Task: estimate the r2SCAN+rVV10 result for Ag₂HgGeTe₃S (space group Cm, no. 8).
Answer: Ag 4d electron count per atom (filled states) 9.8, centroid of the occupied Ag 4d PDOS (E_VBM = 0) -3.94 eV, Hg 5d electron count per atom (filled states) 10, centroid of the occupied Hg 5d PDOS (E_VBM = 0) -7.15 eV, Ge 4s electron count per atom (filled states) 1.4 and centroid of the occupied Ge 4s PDOS (E_VBM = 0) -9.81 eV

Q: What does r2SCAN+rVV10 shifted to the HSE06 gap give for C₂₄H₂₀BCs (space group I4̄2m, no. 121)?
A: The no(589 nm) is 1.82 and the refractive index n in the crystallographic c direction at λ = 589 nm is 1.73.

Task: estimate the r²SCAN result for HfTiMnCo (space group F4̄3m, no. 216).
Answer: atomic volume 14.3 A^3/atom

Task: estimate the r²SCAN result for La₅Pb₃Se (space group P6₃/mcm, no. 193).
Answer: Curie point Tc 100 K, mean-field transition temperature TMF 148 K, paramagnetic Curie temperature θp 148 K and magnon energy bandwidth 278 meV

Q: What does r²SCAN give for Sc₆Sb₂P (space group P6̄2m, no. 189)?
A: The optical reflectivity R at 450 nm is 38 %, the optical reflectivity R at 550 nm is 40 %, the optical reflectivity R at 633 nm is 49 % and the optical reflectivity R at 650 nm is 49 %.

Task: estimate the r²SCAN result for Pd₅AgBi (space group P4/mmm, no. 123).
Answer: Pd-4d N(EF) per eV per Pd atom 0.50, Ag-4d N(EF) per eV per Ag atom 0.14, Bi-6s N(EF) per eV per Bi atom 0.083 and Bi-6p N(EF) per eV per Bi atom 0.53

Q: What does r²SCAN give for CsNpO₄ (space group P4/mmm, no. 123)?
A: The Cs 5p electron count per atom (filled states) is 5.9, the centroid of the occupied Cs 5p PDOS (E_VBM = 0) is -7.05 eV, the Np 6d electron count per atom (filled states) is 1.7, the centroid of the occupied Np 6d PDOS (E_VBM = 0) is -3.63 eV, the Np 5f electron count per atom (filled states) is 3.5 and the centroid of the occupied Np 5f PDOS (E_VBM = 0) is -2.39 eV.

Q: What does r²SCAN give for Y2Ni4IrGe3 (space group P-4m2)?
A: The volume-normalised absorption cross-section of a small spherical particle in water over 400–700 nm is 20 μm²/μm³ and the volume-normalised absorption cross-section of a small spherical particle in water over 700–1350 nm is 6.0 μm²/μm³.

Task: estimate the r2SCAN + spin-orbit coupling result for SrV₂F₁₂ (space group P4̄m2, no. 115).
Answer: spin splitting ΔEVB 0.00 meV and conduction band spin-splitting energy 0.00 meV

Q: What does r²SCAN give for Sr₂Ag₃RuO₆ (space group C2/m, no. 12)?
A: The mean-field transition temperature TMF is 79 K, the paramagnetic Curie temperature θp is -94 K, the magnon energy bandwidth is 15 meV, the maximum magnon velocity is 14 km s⁻¹ and the spin-wave velocity along the slowest direction is 1.4 km s⁻¹.

Q: What does r²SCAN give for Ni₄Rh (space group I4/mmm, no. 139)?
A: The worst-axis resistivity scaling figure of merit ρ0 × λ is 7.39 ×10⁻¹⁶ Ω m² and the transport spin polarization Pt is 21 %.

Task: estimate the r²SCAN result for ordered Ba₀.₂Ca₀.₈Zn (space group P4/mmm, no. 123).
Answer: interband part of Im ε(ω) at a photon energy of 0.5 eV 96, interband part of Im ε(ω) at a photon energy of 0.75 eV 37, interband part of Im ε(ω) at a photon energy of 1 eV 18, interband part of Im ε(ω) at a photon energy of 1.25 eV 9.9, interband part of Im ε(ω) at a photon energy of 1.5 eV 8.0 and interband part of Im ε(ω) at a photon energy of 2 eV 9.5

Task: estimate the r²SCAN result for Ba6Y2Ga4O15 (space group P2/c).
Answer: atomic volume 16.3 A^3/atom

Task: estimate the r2SCAN+rVV10 result for C₁₂H₁₀N₂NiO₄ (space group C2/c, no. 15).
Answer: C 2p electron count per atom (filled states) 2.7, centroid of the occupied C 2p PDOS (E_VBM = 0) -5.93 eV, O 2p electron count per atom (filled states) 4.7 and centroid of the occupied O 2p PDOS (E_VBM = 0) -4.36 eV

Task: estimate the r²SCAN result for BaFeN2 (space group C2/c).
Answer: stiffness matrix element C46 3.4 GPa

Q: What does r²SCAN give for Cu2Au (space group I4/mmm)?
A: The electronic DOS at the Fermi energy is 0.28 per eV per atom.

Q: What does r2SCAN + spin-orbit coupling give for C₁₃H₁₇ClN₄O₄ (space group P2₁, no. 4)?
A: The spin splitting ΔEVB is 0.00 meV and the conduction band spin-splitting energy is 0.00 meV.

Q: What does HSE give for Ag₃MgF₆ (space group P2₁/c, no. 14)?
A: The calculated band-gap energy is 1.60 eV.

Q: What does r2SCAN+rVV10 give for BaAg₂SiTe₃Se (space group P1, no. 1)?
A: The VB1–VB2 splitting is 1.45 eV.

Task: estimate the r2SCAN+rVV10 result for Bi₂CdF₁₂ (space group P1̄, no. 2).
Answer: principal EFG component Vzz at the Bi site 11.6 ×10²¹ V/m², η of the EFG at Bi 0.24, Bi quadrupolar coupling magnitude 118 MHz, highest-frequency Bi NQR line 19.6 MHz, principal EFG component Vzz at the Cd site 2.88 ×10²¹ V/m² and η of the EFG at Cd 0.45

Task: estimate the r²SCAN result for La₅Fe₃In₂ (space group I2₁3, no. 199).
Answer: atomic volume 26.8 A^3/atom

Q: What does HSE give for V₆O₁₁ (space group P1̄, no. 2)?
A: The calculated band-gap energy is 1.49 eV.

Q: What does r2SCAN+U give for 12R-Ba₄CeMn₃O₁₂?
A: The stiffness matrix element C11 is 206 GPa, the stiffness matrix element C12 is 77.2 GPa, the stiffness matrix element C13 is 79.7 GPa, the stiffness matrix element C33 is 235 GPa, the stiffness matrix element C44 is 22.5 GPa and the stiffness matrix element C14 is 0.0 GPa.

Task: estimate the r2SCAN+rVV10 shifted to the HSE06 gap result for ordered Sr₀.₅Ca₀.₅S (space group P4/nmm, no. 129).
Answer: photon energy at which the direct absorption coefficient reaches 1 μm⁻¹ 3.97 eV, calculated offset of the absorption onset above the band gap 0.58 eV, photon energy at which the direct absorption coefficient reaches 10 μm⁻¹ 4.15 eV, direct optical absorption coefficient α at λ = 589 nm 0.00 per μm and ideal PCE at 0.5 μm absorber thickness (direct transitions only) 0.1 %